An O atom (bonded to 1 In and 2 Ga; 3.27 Å from the defect) at interstitial H (charge +1; as a hydroxyl; nearest metals Zn at 2.3 Å, In at 2.7 Å, In at 2.7 Å, In at 2.8 Å and Zn at 3.0 Å) in amorphous InGaZnO<sub>4</sub> quenched at 3 K/ps was studied in r2SCAN (remark: not checked against measurements; a learned potential made the glass; without the cell's charged background, about 0.2 eV higher per unit of positive charge; with the core hole its sign may differ), where its O 1s binding energy shift in the initial-state approximation, relative to the O mean in the pristine film equals 0.10 eV and its O 1s binding energy shift in the initial-state approximation, relative to the same atom without the defect equals -0.01 eV.